Simulation summary

We ran r2SCAN+D3(BJ) on C4H3N3 (Pc) (remark: doubtful) and found that its harmonic mean of the directional hole effective masses is 5.734 m₀.

We ran PBEsol on ordered AlP0.125As0.375Sb0.5 (C2, No. 5) (uniaxially strained by +0.75% along [010]) and found that its harmonic mean of the directional hole effective masses is 0.216 m₀.

When MgBe3Ge4P8 (C2) (-1.5% biaxial strain in the (001) plane) is calculated with r²SCAN, the harmonic mean of the directional hole effective masses is 0.318 m₀, the total energy per atom referenced to zero strain is 5.196 meV/atom and the average in-plane stress (tensile positive) is -2.947 GPa.

We ran r²SCAN on Pb3ZnSe2Te2 (Pmm2) (remark: doubtful) and found that its harmonic mean of the directional hole effective masses is 0.281 m₀.

We ran N12 on Pb3Zn3SeTe5 (Cm) and found that its harmonic mean of the directional hole effective masses is 0.351 m₀.

We ran PBEsol on the cesium potassium gold carbide CsK2Au3C6 (C2/m, No. 12) and found that its harmonic mean of the directional hole effective masses is 0.743 m₀.

When the lead nickel tungsten oxide Pb2NiWO6 (C2/m, No. 12) is calculated with PBEsol (remark: doubtful), the harmonic mean of the directional hole effective masses is 0.827 m₀.

We ran HSE06+D3(BJ) on C8H12 (C2/c, No. 15) (remark: doubtful) and found that its harmonic mean of the directional hole effective masses is 4.825 m₀.